DFT results

| Compound | Space group | System | Theory | Remark | Result |
|---|---|---|---|---|---|
| (100)-oriented orthorhombic Hf₂WTiO₈ surface | Imm2 | 10.0 Å thick | DFT (LDA) | - | magnetic moment per atom 0.01 μB/atom |
| TiAl3-type VPt₃ | - | In-for-vanadium substitution, site fraction 1/9 | DFT (r2SCAN) | - | unit-cell edge length a 3.880 angstrom; c 7.916 angstrom; mean distance between the dopant and its 12 nearest neighbours 2.826 angstrom; atomic volume change ΔΩ/Ω0 1.087 % |
| Ca₂ScO₃ | - | (001) film, ~10 Å thick ({110} of the parent cubic lattice), outermost Ca replaced by Mg | DFT (r2SCAN) | - | WF 4.16 eV |
| LaBiO₄ | - | (001) film, thickness ≈ 10 Å, indices referred to the ordered cell | DFT (PBEsol) | - | electron affinity χ 5.17 eV |
| (11-20)-oriented ilmenite NiTiO₃ surface | - | 7.5 Å thick | hybrid DFT (HSE06) | not the ground state | electron affinity χ 4.06 eV |
| MoNi7 | Fm-3m | - | hybrid DFT (HSE06) | - | density of electronic states g(E) within roughly 0.4 eV on either side of the Fermi level 0.466 states/eV per atom; spin polarization P close to the Fermi level 47.28 %; highest spin moment of any atom 1.221 μB |
| trigonal Na₃ScBr₆ | P-31c | - | hybrid DFT (HSE06) | - | calculated minimum direct band gap 4.907 eV |
| monoclinic In₂GaAl₃Sb₆ | P2 | - | DFT (r2SCAN) | - | calculated largest spacing between adjacent energy levels near the Fermi level 0.888 eV; calculated E_gap (HOMO-LUMO) 0.888 eV |
| (110)-oriented tetragonal CoNiCu surface | P4mm | 3.5 Å thick | PBEsol+DMFT | - | largest persistent d-electron local moment in the paramagnet 1.593 μB; max. d-shell μ_inst 1.832 μB; mass enhancement m*/m 4.365 |
| orthorhombic SrCu₂O₃ | Pmmn | Ba-for-Sr substitution, site fraction 1/8 | DFT (PBEsol) | - | density of electronic states g(E) within roughly 0.4 eV on either side of the Fermi level 0.299 states/eV per atom |
| (100)-oriented orthorhombic RbCuO₂ surface | Cmcm | 12.1 Å thick | HISS | - | calculated bandgap 3.24 eV |
| BaPtZn | P63/mmc | neutral Pt vacancy, 24-atom cell, from the pure elements | OFR2 | doubtful: it includes the strain energy of another functional's geometry | defect formation energy 1.87 eV |
| MgH4O2I2 | C2/m | Te substituting for I, 1 in 6 | r2SCAN+D3(BJ) | doubtful: it includes the strain energy of another functional's geometry | substitutional energy 2.55 eV |
| rhombohedral Sc₂BiSe | R3m | neutral Se vacancy, 28 atoms per supercell, pure elements as reference | PET-OMat-S (machine-learned potential) | - | defect formation energy 4.09 eV |
| monoclinic LaZnC | C2/m | Au-for-Zn substitution, site fraction 1/8 | DFT (r2SCAN) | - | unit-cell edge length a 7.775 angstrom; lattice parameter b 4.038 angstrom; c 8.031 angstrom; mean distance between the dopant and its 3 nearest neighbours 2.551 angstrom; atomic volume change ΔΩ/Ω0 -0.030 % |
| (11-20)-oriented hexagonal YSeF surface | P6₃/mmc | 9.9 Å thick | hybrid DFT (HSE06) | - | calculated bandgap 3.15 eV |